MS0 predicts that CsRbNiC₂ in No. 187 has a mean electron mass of 0.35 m_e.

PBEsol+D3(BJ) predicts that Mg₂Cd₂SSe₃ in No. 156 has a mean electron mass of 0.13 m_e.

SCAN+rVV10 gives C₂Cl₄N₃P in No. 63 (remark: doubtful) a mean electron mass of 4.99 m_e.

WC gives TlNiAlF₆ in No. 149 a mean electron mass of 5.45 m_e.

TASK predicts that La₂Te₂HF in No. 187 has a mean electron mass of 0.42 m_e.

GGA-PBEsol gives Rb₃NbSe₃Te in No. 9 a mean electron mass of 1.00 m_e.

rev-vdW-DF2 predicts that Al₆Te₂Se₃S in No. 156 (+2% equibiaxial strain in (0001), other strain components zero) has a mean electron mass of 0.42 m_e.

r²SCAN gives LaSb₂O₄Cl in No. 123 a mean electron mass of 0.30 m_e.

GGA-PBEsol predicts that foordite Nb₂SnO₆ (remark: doubtful) has a mean electron mass of 1.47 m_e.

r²SCAN predicts that Ba₂ZnO₂Cl₂ in No. 12 has a mean electron mass of 0.47 m_e.

HSE06 predicts that epsilon-indium(III) sulfide (+1.5% uniaxial deformation along [0001]) has a mean electron mass of 0.11 m_e.

r2SCAN+rVV10 gives GeAsS₃ in No. 12 (remark: doubtful) a mean electron mass of 0.55 m_e.

MVS predicts that LiNbIrGa in No. 216 has a mean electron mass of 0.31 m_e.

rVV10 gives C10H14O4Pt in P-1 (+1% biaxial strain in the (001) plane) a mean electron mass of 3.14 m_e.

LAK predicts that Mg₂ScSbO₆ in No. 146 has a mean electron mass of 0.50 m_e.

HISS gives C5FeO5 in C2/c (+2% biaxial strain in the (001) plane) a mean electron mass of 3.37 m_e.

EV93 gives NaBi₂S₃F in No. 11 a mean electron mass of 0.37 m_e.

r²SCAN gives Mg2GeSiO6 in Cc a mean electron mass of 0.45 m_e.

LAK predicts that Ba₅SrTi₄O₁₄ in No. 38 (3 GPa) has a mean electron mass of 0.70 m_e.

r²SCAN gives Be4Mg2SeTe5 in Cm (at 2 GPa) (remark: doubtful) a mean electron mass of 0.37 m_e.

MN15-L predicts that BaCdAsF in No. 129 has a mean electron mass of 0.26 m_e.

TM predicts that Hg₂Mg₂S₃Te in No. 8 has a mean electron mass of 0.09 m_e.

LDA predicts that NaCdF₃ in No. 221 has a mean electron mass of 0.46 m_e.

r²SCAN gives In6WO12 in R-3 (+3.6% shear strain between [1-100] and [0001]) a mean electron mass of 0.27 m_e.

r²SCAN predicts that strontium zinc oxide in No. 166 (biaxially strained by -1% in the (101̄0) plane) has a mean electron mass of 0.55 m_e.

GGA-PBEsol gives Au₃NbS₃Se in No. 160 (with the lattice vectors of Ag₃NbS₃Se) a mean electron mass of 0.23 m_e.

r2SCAN+rVV10 gives C₂₆H₂₆S₂ in No. 2 (2 GPa) a mean electron mass of 2.56 m_e.

rev-vdW-DF2 gives ordered AlSe₀.₅S₀.₅ in No. 160 a mean electron mass of 0.47 m_e.

HLE17 gives ScAgOSe in No. 129 (remark: doubtful) a mean electron mass of 2.86 m_e.

r²SCAN predicts that KAuCdS2 in P2/c (+0.5% uniaxial strain along [100]) has a mean electron mass of 0.43 m_e.

r²SCAN predicts that Rb2KAg3Sb2 in R-3m (+2% biaxial strain in the (10-10) plane, other dimensions held) (remark: doubtful) has a mean electron mass of 0.37 m_e.

HSE06+D3 predicts that C₄Cl₄S₃ in No. 2 has a mean electron mass of 1.66 m_e.